{"compound": "NbMoN2", "space_group": "P3m1", "system": "at 12 GPa", "method": "GGA-PBEsol", "average DOS within approximately ±0.2 eV of the Fermi level [states/eV per atom]": 0.616, "average vF [10⁵ m/s]": 3.043}
{"compound": "InAs", "space_group": "C2/m", "method": "LDA", "average DOS within approximately ±0.2 eV of the Fermi level [states/eV per atom]": 0.507, "average vF [10⁵ m/s]": 10.77}
{"compound": "Mn3FeSb4", "space_group": "P2/m", "method": "GGA-PBE", "average DOS within approximately ±0.2 eV of the Fermi level [states/eV per atom]": 0.799, "spin polarisation near the Fermi level [%]": -27.09, "highest spin moment of any atom [μB]": 3.221}
{"compound": "D022 niobium trialuminide", "space_group": "I4/mmm", "system": "at 1.5 GPa", "method": "r²SCAN", "average DOS within approximately ±0.2 eV of the Fermi level [states/eV per atom]": 0.113}
{"compound": "NbSi", "space_group": "Cmmm", "method": "r²SCAN", "average DOS within approximately ±0.2 eV of the Fermi level [states/eV per atom]": 0.477, "average vF [10⁵ m/s]": 7.912}
{"compound": "lithium iron(III) oxide", "space_group": "P63mc", "system": "+0.75% biaxial strain in the (0001) plane", "method": "GGA-PBE", "remark": "not the ground state; doubtful", "average DOS within approximately ±0.2 eV of the Fermi level [states/eV per atom]": 0.580}
{"compound": "VNbO4", "space_group": "Cmmm", "method": "r²SCAN", "remark": "doubtful: the cells may be in different spin or electronic states, so their differences needn't come from the stated change", "average DOS within approximately ±0.2 eV of the Fermi level [states/eV per atom]": 0.234, "spin polarisation near the Fermi level [%]": 92.19}
{"compound": "WReO6", "space_group": "P4/mmm", "method": "r²SCAN", "average DOS within approximately ±0.2 eV of the Fermi level [states/eV per atom]": 0.166}
{"compound": "GaBC", "space_group": "P-6m2", "method": "GGA-PBE", "average DOS within approximately ±0.2 eV of the Fermi level [states/eV per atom]": 0.267, "average vF [10⁵ m/s]": 7.451}
{"compound": "VRuNiSi", "space_group": "I-4m2", "system": "at 16 GPa", "method": "GGA-PBEsol", "average DOS within approximately ±0.2 eV of the Fermi level [states/eV per atom]": 0.963, "average vF [10⁵ m/s]": 2.140, "spin polarisation near the Fermi level [%]": -16.46, "highest spin moment of any atom [μB]": 0.595}
{"compound": "CdSiSb2", "space_group": "P4/mmm", "method": "r²SCAN", "average DOS within approximately ±0.2 eV of the Fermi level [states/eV per atom]": 0.457}
{"compound": "B32 sodium thallide", "method": "GGA-PBE", "average DOS within approximately ±0.2 eV of the Fermi level [states/eV per atom]": 0.416, "average vF [10⁵ m/s]": 6.661}